{"compound": "a-HfO₂ (6.7 OH/nm²)", "system": "reaction O-[C5H13O2Si]* + Hf(NEtMe)4 → O-Hf(NEtMe)3* + [C5H13O2Si]NEtMe* (Hf(NEtMe)4 = tetrakis(ethylmethylamido)hafnium) at a full inhibitor layer of trimethoxy(propyl)silane (bound by Si(nPr)(OMe)3 + H* → SiC5H13O2* + CH4O; 2.5 per nm²), less one molecule per cell,, 1.19 nm² surface unit cell, gas-phase pressure of 10 Pa", "method": "transition-state theory on r2SCAN+rVV10", "remark": "not checked against measurements; a by-product's leaving isn't counted; an unconfirmed saddle; crowded by its periodic images; one patch of a glass that a learned potential made; other bonds change too; the product can fall back, so it assumes a further step that takes 1 s; with estimated vibrations", "log10 of the net rate per site in s⁻¹, ignoring competing reactions (150 °C)": -18.8, "log10 of the net rate per site in s⁻¹, ignoring competing reactions (250 °C)": -18.7, "log10 of the net rate per site in s⁻¹, ignoring competing reactions (350 °C)": -18.7}